Computed values

HoNiSn [Pnma] | r2SCAN | ratio of the second-greatest to the greatest of the three principal plasma energies 0.76 | share of sunlight that a flat surface absorbs 50 % | transmittance of daylight through a film 10 nm thick 33 % | plasmonic quality −ε1/ε2 at 250 nm 0.044 | reflectance at 250 nm 42 % | contrast of the reflectance between polarisations at 250 nm 3 points
Sr2Zn2Al [Immm] | r2SCAN | ratio of the second-greatest to the greatest of the three principal plasma energies 0.85 | share of sunlight that a flat surface absorbs 39 % | transmittance of daylight through a film 10 nm thick 32 % | plasmonic quality −ε1/ε2 at 633 nm 0.58 | reflectance at 633 nm 63 % | contrast of the reflectance between polarisations at 633 nm 28 points
ZrTa2C [Cmmm] | r2SCAN | ratio of the second-greatest to the greatest of the three principal plasma energies 0.64 | share of sunlight that a flat surface absorbs 44 % | transmittance of daylight through a film 200 nm thick 0.00 % | plasmonic quality −ε1/ε2 at 555 nm 0.00 | reflectance at 555 nm 54 % | contrast of the reflectance between polarisations at 555 nm 6 points
Ta3AlB8 [P6/mmm] | r2SCAN | ratio of the second-greatest to the greatest of the three principal plasma energies 1 | share of sunlight that a flat surface absorbs 36 % | transmittance of daylight through a film 10 nm thick 22.8 % | plasmonic quality −ε1/ε2 at 555 nm 0.26 | reflectance at 555 nm 57 % | contrast of the reflectance between polarisations at 555 nm 7 points
Cu5Ge [R32] | r2SCAN | ratio of the second-greatest to the greatest of the three principal plasma energies 0.98 | share of sunlight that a flat surface absorbs 25 % | transmittance of daylight through a film 10 nm thick 28 % | plasmonic quality −ε1/ε2 at 633 nm 1.05 | reflectance at 633 nm 73 % | contrast of the reflectance between polarisations at 633 nm 3 points
La4Co2Sn5 [C2/m] | r2SCAN | ratio of the second-greatest to the greatest of the three principal plasma energies 0.77 | share of sunlight that a flat surface absorbs 49 % | transmittance of daylight through a film 200 nm thick 0.00 % | plasmonic quality −ε1/ε2 at 555 nm 0.00 | reflectance at 555 nm 49 % | contrast of the reflectance between polarisations at 555 nm 8 points
WSi [P4/nmm] | r2SCAN | ratio of the second-greatest to the greatest of the three principal plasma energies 1 | share of sunlight that a flat surface absorbs 47 % | transmittance of daylight through a film 10 nm thick 16 % | plasmonic quality −ε1/ε2 at 250 nm 0.00 | reflectance at 250 nm 49 % | contrast of the reflectance between polarisations at 250 nm 9 points
SrRhAl4 [Pmma] | r²SCAN+rVV10 | ratio of the second-greatest to the greatest of the three principal plasma energies 0.88 | share of sunlight that a flat surface absorbs 46 % | transmittance of daylight through a film 10 nm thick 18 % | plasmonic quality −ε1/ε2 at 633 nm 0.00 | reflectance at 633 nm 56 % | contrast of the reflectance between polarisations at 633 nm 6 points
LiCu8 [P-1] | r2SCAN | ratio of the second-greatest to the greatest of the three principal plasma energies 0.98 | share of sunlight that a flat surface absorbs 19 % | plasmonic quality −ε1/ε2 at 1064 nm 4.90 | reflectance at 1064 nm 95 % | contrast of the reflectance between polarisations at 1064 nm 1 points
PrPtSb [P6_3mc] | r2SCAN | ratio of the second-greatest to the greatest of the three principal plasma energies 1 | share of sunlight that a flat surface absorbs 51 % | transmittance of daylight through a film 200 nm thick 0.00 % | plasmonic quality −ε1/ε2 at 555 nm 0.00 | reflectance at 555 nm 48 % | contrast of the reflectance between polarisations at 555 nm 7 points
Nd2Cu2Hg [P4/mbm] | r2SCAN | ratio of the second-greatest to the greatest of the three principal plasma energies 0.88 | share of sunlight that a flat surface absorbs 40 % | transmittance of daylight through a film 10 nm thick 37 % | plasmonic quality −ε1/ε2 at 633 nm 0.41 | reflectance at 633 nm 54 % | contrast of the reflectance between polarisations at 633 nm 6 points
SmCdGa [P-62m] | r2SCAN | ratio of the second-greatest to the greatest of the three principal plasma energies 0.50 | share of sunlight that a flat surface absorbs 43 % | transmittance of daylight through a film 10 nm thick 16 % | plasmonic quality −ε1/ε2 at 633 nm 0.00 | reflectance at 633 nm 53 % | contrast of the reflectance between polarisations at 633 nm 3 points
InSnBi [I41md] | r²SCAN+rVV10 | ratio of the second-greatest to the greatest of the three principal plasma energies 1 | share of sunlight that a flat surface absorbs 56 % | transmittance of daylight through a film 200 nm thick 0.00 % | plasmonic quality −ε1/ε2 at 555 nm 0.00 | reflectance at 555 nm 46 % | contrast of the reflectance between polarisations at 555 nm 4 points
Sc3Ni2Zn9 [Immm] | r2SCAN | ratio of the second-greatest to the greatest of the three principal plasma energies 0.87 | share of sunlight that a flat surface absorbs 35 % | transmittance of daylight through a film 10 nm thick 31 % | plasmonic quality −ε1/ε2 at 800 nm 0.72 | reflectance at 800 nm 70 % | contrast of the reflectance between polarisations at 800 nm 15 points
Mn3Co4Ge6 [Cmm2] | r2SCAN | ratio of the second-greatest to the greatest of the three principal plasma energies 0.52 | share of sunlight that a flat surface absorbs 45 % | transmittance of daylight through a film 200 nm thick 0.00 % | plasmonic quality −ε1/ε2 at 555 nm 0.00 | reflectance at 555 nm 50 % | contrast of the reflectance between polarisations at 555 nm 13 points
Co5Ni3Al18 [Cm] | r2SCAN | ratio of the second-greatest to the greatest of the three principal plasma energies 0.76 | share of sunlight that a flat surface absorbs 50 % | transmittance of daylight through a film 10 nm thick 22 % | plasmonic quality −ε1/ε2 at 633 nm 0.00 | reflectance at 633 nm 49 % | contrast of the reflectance between polarisations at 633 nm 2 points
Sc4In2O [I4/mmm] | r2SCAN (remark: only rough, in a semimetal) | ratio of the second-greatest to the greatest of the three principal plasma energies 1
Fe5CoGa2 [P-4m2] | r2SCAN | ratio of the second-greatest to the greatest of the three principal plasma energies 0.98 | share of sunlight that a flat surface absorbs 38 % | transmittance of daylight through a film 10 nm thick 23 % | plasmonic quality −ε1/ε2 at 633 nm 0.01 | reflectance at 633 nm 56 % | contrast of the reflectance between polarisations at 633 nm 0 points
YNi3Si2 [Imma] | r2SCAN | ratio of the second-greatest to the greatest of the three principal plasma energies 0.77 | share of sunlight that a flat surface absorbs 49 % | transmittance of daylight through a film 10 nm thick 34 % | plasmonic quality −ε1/ε2 at 633 nm 0.00 | reflectance at 633 nm 43 % | contrast of the reflectance between polarisations at 633 nm 22 points
Y2Mo3Si4 [P2_1/c] | r2SCAN | ratio of the second-greatest to the greatest of the three principal plasma energies 0.97 | share of sunlight that a flat surface absorbs 48 % | transmittance of daylight through a film 200 nm thick 0.00 % | plasmonic quality −ε1/ε2 at 555 nm 0.00 | reflectance at 555 nm 48 % | contrast of the reflectance between polarisations at 555 nm 6 points
In3S [R-3m] | r²SCAN+rVV10 | ratio of the second-greatest to the greatest of the three principal plasma energies 1 | share of sunlight that a flat surface absorbs 33 % | transmittance of daylight through a film 10 nm thick 18 % | plasmonic quality −ε1/ε2 at 633 nm 0.46 | reflectance at 633 nm 67 % | contrast of the reflectance between polarisations at 633 nm 6 points
Cu2TiTe3 [C2/m], wavelength: 2500, thickness: 10 | r²SCAN+rVV10 (remark: only rough, in a semimetal) | ratio of the second-greatest to the greatest of the three principal plasma energies 0.40
Ti3AsN2 [P6_3/mmc] | r2SCAN | ratio of the second-greatest to the greatest of the three principal plasma energies 0.85 | share of sunlight that a flat surface absorbs 33 % | transmittance of daylight through a film 10 nm thick 26 % | plasmonic quality −ε1/ε2 at 633 nm 0.68 | reflectance at 633 nm 68 % | contrast of the reflectance between polarisations at 633 nm 0 points
Sc4RhIn [F-43m] | r2SCAN | ratio of the second-greatest to the greatest of the three principal plasma energies 1 | share of sunlight that a flat surface absorbs 44 % | transmittance of daylight through a film 10 nm thick 24 % | plasmonic quality −ε1/ε2 at 633 nm 0.00 | reflectance at 633 nm 53 % | contrast of the reflectance between polarisations at 633 nm 0 points